First-principles data

At the rev-vdW-DF2 level, S in place of one Si atom 0.4 Å below the Si-terminated ZrSi2(021) surface (axes c < a < b) shows a signed vertical distance of S above the clean slab's top atoms of -0.45 Å, a S displacement from the ideal lattice site of 0.10 Å, a minimum S–Si interatomic distance of 2.61 Å, a minimum S–Zr interatomic distance of 2.78 Å, a Bader charge on S of -1.02 e and a Δr_max (host atoms) of 0.12 Å.